Al6Re [Cmcm], off-center Cl on Re's site by DFT-PBEsol (remark: not checked against measurements; a lower pair with a displaced host atom isn't counted; may depend on the cell's size) -> formation energy relative to the most stable Cl site in the extreme Al-rich limit, where a native defect has zero formation energy 0.00 eV, formation energy relative to the most stable Cl site in the extreme Re-rich limit, where a native defect has zero formation energy 1.89 eV, E_f − E_f,min for Cl sites at mid-range chemical potentials 0.60 eV
a shorted capacitor of tetragonal (P4mm) PbZr0.5Ti0.5O3 (001) between Ni(001) electrodes, 16 cation planes thick, ending in (Zr,Ti)O2 below and PbO above, ordered alloy, fcc Ni strained to fit the film, single domain by LDA on r²SCAN+rVV10 geometries (remark: not checked against measurements; an interface reacted) -> excess energy of the P↑ state over the P↓ state -0.18 J/m2
boron nitride (BN) [F-43m, #216], Mg-on-B substitution paired with interstitial H, charge 0, nearly C3v symmetry, atom: the defect's H, with 1 N as neighbours by DFT-r2SCAN -> on-site force constant along the stiffest axis (all other atoms fixed) 45.7 eV/Å², self-force constant along the middle principal axis with the rest of the lattice frozen 4.27 eV/Å², lowest eigenvalue of the single-atom Hessian (all other atoms frozen) 4.19 eV/Å², H − D isotopic difference in harmonic zero-point vibrational energy (ZPVE) 99 meV
reactant complex (RC) for the ligand-exchange reaction SnCl2 + AlH(CH3)2 → SnHCl + Al(CH3)2Cl in the gas phase, total electron spin 0 by r²SCAN-D4//ωB97X-D3(BJ) (remark: not checked against measurements) -> 298 K enthalpy referenced to the isolated reactants -88.3 kJ mol⁻¹
rutile (titanium dioxide), Ni-on-Ti substitution, charge -2, spin 1, about D2h symmetry, nucleus: O with 2 Ti at 1.87 Å and 1 Ni at 2.04 Å, 2.04 Å from the atom with the most spin, mean of 2 alike by r²SCAN on HSE06 geometries (remark: in a test radical the isotropic part was over 25% off the all-electron value) -> Fermi contact hyperfine coupling a_iso of ¹⁷O -22.8 MHz, ¹⁷O anisotropic HFCC A_aniso (A∥ = A_iso + 2A_aniso) -2.52 MHz
N_O defect in a-In-Ga-Zn-O with a cation ratio of In:Ga:Zn = 2:3:1, O site with d(O–Ga) = 1.98 Å and d(O–In) = 2.14, 2.20, 2.28 Å in the defect-free cell by HSE06 (relaxed in HSE06) (remark: a learned potential made the glass; not checked against measurements, and a related check on crystals missed; one site in one model) -> (+/0) charge transition level below the CBM -0.37 eV, (+/−) charge transition level above the VBM 2.00 eV, (+/0) charge transition level above the VBM 2.93 eV
Ge(110), with one H on each top Ge atom, after adsorbing 4.4 H per nm², removal of one surface atom as GeH4(g), 1.36 nm² cell by RPBE//r²SCAN+rVV10 (remark: not checked against measurements; a rebuilt layer, which a real surface needn't reach; an upper bound) -> removal energy at the easiest site found, with any ligands taken from the surface 0.03 eV
reconstructed bare β-Si3N4(0001), one impact of a neutral 25 eV Ar atom, impact along the surface normal, aimed at 0.1 Å from the centre of the broadest gap between the top-lying atoms, b = 0.24 Å relative to N 1.7 Å below the top and b = 1.54 Å relative to Si 1.9 Å below the top, slab at 0 K by r²SCAN molecular dynamics (remark: one trajectory, not a mean) -> largest depth attained by Ar along the inward normal from the uppermost host atom (negative above it) 1.00 angstrom, minimum over time of the distance from the projectile to the nearest N atom 1.74 angstrom, minimum over time of the distance from the projectile to the nearest Si atom 1.90 angstrom, max. recoil energy (target Si atoms) 2.04 eV, max. recoil energy (target N atoms) 9.48 eV
the reaction SiH3N(CH3)2* → SiH2N(CH3)2* + H* on Si-terminated PtSi(011) (axes b < a < c) precovered with 17.7 Pt per nm², 1.58 nm² cell by r²SCAN+rVV10//rev-vdW-DF2 (remark: the same calculation in rev-vdW-DF2 missed its lab check on clean surfaces' barriers; the saddle has no imaginary mode on a rigid slab; it binds differently on the clean surface) -> transition-state energy relative to that on the clean surface, both referenced to the gas phase -0.18 eV
slab model of the orthorhombic Pca21 HfO2 (100) surface (free-standing, 6 cation layers), polar axis along c, 2 NH3 adsorbed on each surface per 25 Å² cell by r²SCAN+rVV10 (remark: the same calculation in HSE06 missed its lab check; it may have no barrier to the lower form; sensitive to the arrangement of H; only metastable; the k-mesh can miss a band edge) -> average bulk-referenced IP of the two surfaces 4.27 eV
a shorted capacitor of polar (Pca21) Hf0.5Zr0.5O2 (001) between RuAl(110) electrodes, 8 cation planes thick, ordered alloy, CsCl-type RuAl strained to fit the film, abrupt single-domain model, polarization counted from cubic fluorite, with 1 O added for each outermost cation at its top interface, at the bottom electrode by PBEsol with a finer k-mesh on r²SCAN+rVV10 geometries (remark: the same calculation in r2SCAN+rVV10 missed its lab check; an electrode reconstructed; includes any change in the interface's bonding) -> Φn(P away from electrode) − Φn(P toward electrode) -0.12 eV
tetragonal SrTiO3 [I4/mcm], Mo on Ti's site, charge +1, spin 1/2, about C1 symmetry by PBEsol on HSE06 geometries (remark: some of the distortion may be the host's own) -> integrated spin density summed over all Mo sites 0.47 electrons, integrated spin density summed over all O sites 0.19 electrons, integrated spin density summed over all Sr sites 0.02 electrons, integrated spin density summed over all Ti sites 0.33 electrons
adsorbed Co monomer on a pseudomorphic Ag double layer on Mo(110) by transition-state theory on RPBE with r²SCAN+rVV10's prefactor (remark: not checked against measurements; a lower site may have been missed; the added element's arrangement is assumed) -> surface-diffusion hop rate per path, second-lowest-barrier direction, 25 °C 1.9e+09 s⁻¹, surface-diffusion hop rate per path, second-lowest-barrier direction, 100 °C 8.4e+09 s⁻¹, surface-diffusion hop rate per path, second-lowest-barrier direction, 250 °C 4.6e+10 s⁻¹, surface-diffusion hop rate per path, second-lowest-barrier direction, 400 °C 1.2e+11 s⁻¹
(111)-oriented Si slab with each top Si atom singly terminated by H, recoil ejection of H from the surface, velocity given to the outermost H atom at 50° from the outward normal, random unshadowed azimuth, 1 H-Si bond to the surface, 1.15 nm² cell, T = 0 K by r²SCAN molecular dynamics (remark: not checked against measurements) -> outward E_kin of H after escape (estimate for 4.932 eV recoil) 0.08 eV, outward E_kin of H after escape (estimate for 6.222 eV recoil) 0.53 eV, outward E_kin of H after escape (estimate for 8.103 eV recoil) 1.24 eV
hydroxylated (001) face of monoclinic-phase ZrO2 bearing 7.5 bridging OH groups per square nanometer, N atom (in C6H18N3Zr; bonded to 2 C and Zr, and to Zr of the surface) of the adsorbed product of the step O-H* + Zr(NMe2)4 → O-Zr(NMe2)3* + HNMe2, surface concentration Γ = 0.93 nm⁻² by r²SCAN on r²SCAN+rVV10 geometries (remark: the product may have lower forms) -> N Bader charge (ground state) -1.29 e, Bader atomic charge q(N) in the core-hole final state, hole charge counted -1.21 e, change in adsorbate Bader electron population from the ground state to the core-hole state (overestimates electron transfer) 0.20
In-Ga-Zn oxide (amorphous, 2:1:3 metal atomic ratio), O atom (bonded to 1 In, 1 Ga and 2 Zn; 3.08 Å from the defect) at an O vacancy holding one H (charge -1; as H on metal; the missing O was bonded to 2 In and 1 Ga; nearest metals Ga at 2.0 Å, In at 2.4 Å, In at 2.4 Å, Zn at 3.1 Å and Ga at 3.1 Å) by DFT-r2SCAN (remark: not checked against measurements; a learned potential made the glass; it may ionize in a larger cell; metals trap two of the electrons, and in HSE06 such forms are almost never as stable as charge +1; includes a lasting rearrangement of the glass; without the cell's charged background, about 0.2 eV higher per unit of positive charge; with the core hole its sign may differ) -> initial-state O 1s core-level binding energy shift relative to the O average in the defect-free film 0.27 eV, initial-state contribution to the O 1s binding energy shift, referenced to the same atom with no defect present 0.20 eV